Computed values

CuIrMg2O6 (space group #1) by r2SCAN → electron m* at 8° relative to [101] 2.7 m₀, electron m* at 21° relative to [01−1] 3.4 m₀, electron m* at 20° relative to [1−10] 5.5 m₀
Ho2K2S6U (space group #12) by r²SCAN+rVV10 → density of states effective mass for electrons 14 m₀, electron effective density of states (Nc) at 300 K 1.3e+21 cm^-3, energy offset of the next same-spin conduction band 0.19 eV, mdh* 22 m₀, valence band effective density of states Nv at 300 K 2.6e+21 cm^-3, E(VB) − E(VB−1) in the spin channel of the valence-band maximum 0.01 eV
Fe5Ni7 (space group #12) by r2SCAN → second-order elastic constant C46 -7.1 GPa
BiCaGaIn (space group #47) by r²SCAN+rVV10 → reflectivity for light of wavelength 450 nm 70 %, reflectivity for light of wavelength 550 nm 73 %, reflectivity for light of wavelength 633 nm 74 %, reflectivity for light of wavelength 650 nm 74 %
AgAu7 (space group Fm-3m) by r2SCAN → real relative permittivity (n² − k²) at 633 nm -11, ε2 at 633 nm 1.3
Ca3MnN8Nb3 (space group #166) by r2SCAN → ρλ along the worst axis 59.4 ×10⁻¹⁶ Ω m²
La6N5 (space group #12) by r2SCAN → ΔHf -1.41 eV atom⁻¹
AgCl4CuK2 (space group #74) by r²SCAN+rVV10 → minimum copper–chlorine bond distance d_min 2.17 Å, minimum silver–chlorine bond distance d_min 2.43 Å, minimum potassium–chlorine bond distance d_min 2.94 Å
Mg3O4Zn (space group #123) by HSE06 → computed minimum direct band gap 5.38 eV, computed E_gap with SO coupling 4.53 eV
BiMn2O12Sr3Ti2 (space group #12) by r²SCAN+U → average volume per atom 11.7 A^3/atom
BaBe2CoF8 (space group C2/m) by r²SCAN+U shifted to the HSE06 gap → refractive index n (λ → ∞) 1.43, high-frequency dielectric constant 2.04, refractive index at 589 nm 1.43, optical anisotropy Δn in the long-wavelength limit 0.014, birefringence Δn at 589 nm 0.015, constringence 100
MgMnGe2O6 (space group P21/c) by r²SCAN+U → minimum germanium–oxygen bond distance d_min 1.71 Å, minimum magnesium–oxygen bond distance d_min 1.99 Å, minimum manganese–oxygen bond distance d_min 2.09 Å
Pd7Ga3 (space group C2/m) by r2SCAN → Bader volume averaged over Pd sites 16.0 Å³, Bader volume averaged over Ga sites 11.5 Å³
C4H8ClLiO2 (space group #19) by r²SCAN+rVV10 → Cl 3p orbital occupancy per atom 5.8, occupied Cl 3p band center relative to the valence band maximum -0.89 eV
HMg2N (space group #141) by r²SCAN shifted to the HSE06 gap → direct absorption edge (α = 1 μm⁻¹) 3.73 eV, computed absorption onset relative to the band gap 0.01 eV, direct absorption edge (α = 10 μm⁻¹) 4.15 eV, α_direct at λ = 589 nm 0.00 per μm, limiting efficiency of a 0.5-micrometre-thick solar cell based on the direct absorption spectrum 0.4 %
H13LiMg4Os2 (space group #194) by r2SCAN → mn* parallel to the (001) plane 0.90 m₀, effective electron mass in the c direction 1.0 m₀
Br12Mn5Na (space group #12) by r²SCAN+U+rVV10 → mean atoms-in-molecules (AIM) charge on Na 0.86 e, mean atoms-in-molecules (AIM) charge on Mn 1.37 e, mean atoms-in-molecules (AIM) charge on Br -0.64 e
Cu3PSe4 (space group #215) by r2SCAN → reflectivity for light of wavelength 450 nm 34 %, reflectivity for light of wavelength 550 nm 35 %, reflectivity for light of wavelength 633 nm 34 %, reflectivity for light of wavelength 650 nm 34 %
Br2HgK2N2O12 (space group #58) by HSE06 → computed energy gap 4.20 eV
BiSe5Y7 (space group #63) by r²SCAN+rVV10 → magnetization 0.027 T, spin polarization of the density of states at the Fermi level -7 %
Gd2Nb3Ge4 (space group Pnma), 155Gd Mössbauer spectrum by r2SCAN → Gd Mössbauer isomer shift with respect to a source in SmPd3 0.49 mm/s, gadolinium nuclear quadrupole coupling e²Qq -2.09 mm/s, gadolinium electric field gradient (Vzz) -4.76 ×10²¹ V/m², quadrupole asymmetry parameter for gadolinium 0.77
CoNPPa (space group #129) by HSE06 → largest unsigned sphere-projected magnetic moment among cobalt sites 1.33 Bohr magnetons
Li2NiO4Zr (space group #119) by r²SCAN+U → computed energy gap 3.33 eV
C13H13NO5 (space group #7) by r²SCAN+rVV10 shifted to the HSE06 gap → refractive index at 589 nm at 3° to the c axis 1.58, b-axis refractive index at 589 nm 1.90, index of refraction at 589 nm approximately perpendicular to the bc-plane 1.98
Os3Sc2Si3Zr (space group #38) by r2SCAN → absolute value of the nuclear quadrupole coupling constant of zirconium 11.0 MHz, highest zero-field quadrupole resonance frequency of the Zr nuclei 2.99 MHz
AgFeO7V2 (space group #2) by r²SCAN+U shifted to the HSE06 gap → refractive index at 589 nm at 7° to the c axis 2.26, refractive index at 589 nm in a direction 6° from the a axis 2.36, refractive index at 589 nm normal to the ac plane 2.46
K2Ba3Cu2Sb2S10 (space group C2/m), 121Sb Mössbauer spectrum by r²SCAN+rVV10 → Sb isomer shift relative to InSb -2.41 mm/s, antimony nuclear quadrupole coupling e²Qq 11.74 mm/s, antimony electric field gradient (Vzz) -26.8 ×10²¹ V/m², quadrupole asymmetry parameter for antimony 0.07
LaO6PdSb (space group #149) by r2SCAN → lanthanum electric field gradient (Vzz) -12.6 ×10²¹ V/m², quadrupole asymmetry parameter for lanthanum 0.00, absolute value of the nuclear quadrupole coupling constant of lanthanum 62.9 MHz, highest zero-field quadrupole resonance frequency of the La nuclei 13.5 MHz, antimony electric field gradient (Vzz) 4.80 ×10²¹ V/m², quadrupole asymmetry parameter for antimony 0.00
TiCu2Au3 (space group P4/mmm) by r2SCAN → real relative permittivity (n² − k²) at 633 nm -7.1, ε2 at 633 nm 15
Rb3Na2ScF9 (space group P-3m1) by r2SCAN → plasma energy 0.59 eV, rms Fermi velocity ⟨v_F²⟩^(1/2) 0.82 ×10⁵ m/s, bulk resistivity × electron mean free path 143 ×10⁻¹⁶ Ω m², minimum unscreened plasma frequency 0.02 eV, ωp,max 0.73 eV, product of resistivity and electron mean free path along the most favourable axis 95.1 ×10⁻¹⁶ Ω m²
CoNi2Pt8 (space group #12) by r2SCAN → orbital-resolved DOS at EF for Co 3d (eV⁻¹ per Co atom) 0.80, orbital-resolved DOS at EF for Ni 3d (eV⁻¹ per Ni atom) 1.11, orbital-resolved DOS at EF for Pt 5d (eV⁻¹ per Pt atom) 0.80
LaY2Ir2PtZn3 (space group Amm2) by r2SCAN → plasma energy 3.41 eV, rms Fermi velocity ⟨v_F²⟩^(1/2) 4.19 ×10⁵ m/s, bulk resistivity × electron mean free path 19.1 ×10⁻¹⁶ Ω m², minimum unscreened plasma frequency 2.93 eV, ωp,max 4.14 eV, product of resistivity and electron mean free path along the most favourable axis 12.6 ×10⁻¹⁶ Ω m²